Ta at the Σ9 (114)[1-10] symmetric tilt boundary in body-centred cubic Mo, 1.19 solute atoms per nm²
functional: RPBE
remark: the same calculation in r2SCAN missed its lab check
ΔE_seg of the lowest-energy segregation site vs. the most stable bulk Mo site (negative = favourable): -0.39 eV